First-principles data

* Cu₃Al₃SiSe₈ (P-4, #81): DFT (PBEsol) electron effective mass m* 0.17 m_0
* Ac₂O₃ (P-3m1, #164), -1% biaxial strain in the (0001) plane: DFT (r2SCAN) electron effective mass m* 0.33 m_0
* Mg₂Lu₂O₅ (P6₃/mmc, #194): SCAN electron effective mass m* 0.40 m_0
* Pb3O4 (Pbam), -0.5% uniaxial strain along [100]: DFT (r2SCAN) electron effective mass m* 0.55 m_0